First-principles data

r²SCAN+rVV10 run on aluminum tantalum sulfide (AlTaS4) (P2/m, no. 10) finished: energy of formation = -1.1 eV per atom
r²SCAN+rVV10 run on K3WO(SH)S3 (Pmn21, no. 31) finished: energy of formation = -1.3 eV per atom
r2SCAN run on calcium nickel aluminum arsenide (Ca2Ni3AlAs4) (P-4m2, no. 115) finished: energy of formation = -0.7 eV per atom
r2SCAN run on barium palladium phosphide (BaPd2P) (Cmmm, no. 65) finished: energy of formation = -0.8 eV per atom
r2SCAN run on Ta-Rh-Zn compound Ta2Rh4Zn3 (C2/m, no. 12) finished: energy of formation = -0.5 eV per atom
r²SCAN+rVV10 run on C7H8N2O2 (P-1, no. 2) finished: energy of formation = -0.2 eV per atom
r²SCAN+U+rVV10 run on copper manganese iodide (Cu2MnI4) (P-42m, no. 111) finished: energy of formation = -0.4 eV per atom
r2SCAN run on Ta-Fe-In compound TaFe4In (F-43m, no. 216) finished: energy of formation = 0.0 eV per atom
r2SCAN run on Ag5HgSbO6 (P-31c, no. 163) finished: energy of formation = -0.6 eV per atom
r²SCAN+rVV10 run on rubidium sodium silver selenide (RbNaAg2Se2) (P-3m1, no. 164) finished: energy of formation = -0.8 eV per atom
r2SCAN run on La3SbN2 (Pmmn) finished: energy of formation = -1.6 eV per atom
r²SCAN+rVV10 run on C20H16N4O16Pr2 (P-1, no. 2) finished: energy of formation = -0.9 eV per atom
r²SCAN+U run on Li4Ni3Cr3Te2O16 (Cm) finished: energy of formation = -1.8 eV per atom
r2SCAN run on thallium chromium protactinium oxide (TlCrPa2O8) (Cmmm, no. 65) finished: energy of formation = -2.8 eV per atom
r2SCAN run on La2MnPt3Ge4 (P-4m2) finished: energy of formation = -1.0 eV per atom
r²SCAN+rVV10 run on RbNd2CuSeS3 (Cmcm) finished: energy of formation = -1.9 eV per atom